When YMnB in Cmcm, orthorhombic is calculated with DFT (r2SCAN), the maximum atomic magnetic moment μ_max is 2.89 Bohr magnetons, the volume magnetization μ_0M is 0.00 T, the Fermi-level spin polarization magnitude is 0.00 % and the energy of the lowest non-ferromagnetic order relative to the ferromagnetic state is -56 meV per magnetic atom. When triclinic nickel metavanadate is calculated with r²SCAN+U+rVV10 (remark: the magnetic order is undecided), the maximum atomic magnetic moment μ_max is 1.66 Bohr magnetons, the volume magnetization μ_0M is 0.24 T and the energy of the lowest non-ferromagnetic order relative to the ferromagnetic state is -1 meV per magnetic atom.